Calculated properties

Within r2SCAN+rVV10, the WS2/ZrS2 vdW heterojunction is found to have an interfacial binding energy (Eb) of 15.70 meV/Å^2, a van der Waals gap of 3.371 Å and an interfacial dipole of -0.057 eV.

the W0.5Mo0.5Te2/WSTe vdW heterojunction was studied in r2SCAN+rVV10, where its interfacial binding energy (Eb) equals 17.68 meV/Å^2, its van der Waals gap equals 3.965 Å and its interfacial dipole equals 0.058 eV.

Within r2SCAN+rVV10, the GaSe/HfNBr vdW heterojunction is found to have an interfacial binding energy (Eb) of 12.90 meV/Å^2, a van der Waals gap of 3.633 Å and an interfacial dipole of 0.044 eV.

Within r2SCAN+rVV10, the HfS2/SbI3 vdW heterojunction is found to have an interfacial binding energy (Eb) of 11.19 meV/Å^2, a van der Waals gap of 3.543 Å and an interfacial dipole of 0.079 eV.

Within r2SCAN+rVV10, HfS2 on MgAl2S4 is found to have an interfacial binding energy (Eb) of 12.97 meV/Å^2, a van der Waals gap of 3.377 Å and an interfacial dipole of 0.087 eV.

the W0.25Mo0.75S2/HfS2 vdW heterojunction was studied in r2SCAN+rVV10, where its interfacial binding energy (Eb) equals 15.86 meV/Å^2, its van der Waals gap equals 3.325 Å and its interfacial dipole equals -0.027 eV.

Mo0.75W0.25Se2 on SnS was studied in r2SCAN+rVV10, where its interfacial binding energy (Eb) equals 19.45 meV/Å^2, its van der Waals gap equals 3.376 Å and its interfacial dipole equals 0.034 eV.

Within r2SCAN+rVV10, the WTe2/ZrS2 vdW heterojunction (remark: unreliable, as it has next to no gap) is found to have an interfacial binding energy (Eb) of 15.98 meV/Å^2, a van der Waals gap of 3.562 Å and an interfacial dipole of -0.286 eV.